Calculated properties

formula & system & method & remark & isotropic component of the aluminum-27 hyperfine interaction [MHz] & ²⁷Al dipolar hyperfine coupling b (A∥ = a_iso + 2b) [MHz] \\
\hline
AlN & (Li_Al + Si_Al) complex, charge 0, spin 1/2, about C1 symmetry, nucleus: Al with 4 N at 1.87 to 1.91 Å, 1.89 Å from the atom with the most spin, the higher in isotropic coupling's size of 2 such & r2SCAN on HSE06 geometries & the isotropic part lacks core polarization & -25.3 & 0.72 \\